HSE06-D3(BJ)//r2SCAN+rVV10 with a ωB97M-V cluster correction predicts that the reaction Cl* + H* → HCl(g) (recombinative desorption) at the two atoms of one dimer (Ge-Cl and Ge-H) on otherwise H-covered Si(001)-2×1, with its top three layers of Ge (2.36 nm² cell) (remark: not checked against measurements) has a ΔE_rxn (separated products) of 2.14 eV, a ΔE(ads. products), pre-desorption reaction energy of 1.81 eV and a desorption energy of the gaseous product of 0.33 eV.